Calculated properties

compound, case, functional, remark, "transition-state destabilisation relative to the clean surface, both energies referenced to the gas (positive = less stable) [eV]"
the reaction Ti(N(CH3)2)2Cl2* → Ti(N(CH3)2)Cl2* + N(CH3)2* on Al-terminated γ-TiAl(110) precovered with 3.7 N(CH3)2 per nm², 1.37 nm² cell, r²SCAN+rVV10//rev-vdW-DF2, "the same calculation in rev-vdW-DF2 missed its lab check on clean surfaces' barriers; the layer rearranges into a higher form than its reference, and a lower one may exist; the slab's lower magnetic state isn't used; it binds differently on the clean surface", 3.40